Calculated properties

LuRu3C (Pm-3m), +1.2% biaxial strain in the (110) plane; DFT (PBEsol); density of states N(E) averaged over approximately EF ± 0.2 eV 0.754 states/eV per atom; E(ε) − E(0) 5.656 meV atom⁻¹; mean biaxial stress (tension positive) 5.523 GPa
TaSbCl (P3m1); rev-vdW-DF2 (remark: doubtful); density of states N(E) averaged over approximately EF ± 0.2 eV 0.421 states/eV per atom
La2MnFeO6 (Fm-3m); DFT (PBE); density of states N(E) averaged over approximately EF ± 0.2 eV 0.258 states/eV per atom; spin polarization around the Fermi energy -98.79 %; maximum local spin moment 3.423 μ_B
Zr3WRu2Si3 (Amm2), +1.5% biaxial strain in the (001) plane; DFT (PBE); density of states N(E) averaged over approximately EF ± 0.2 eV 0.410 states/eV per atom; E(ε) − E(0) 7.643 meV atom⁻¹; mean biaxial stress (tension positive) 4.777 GPa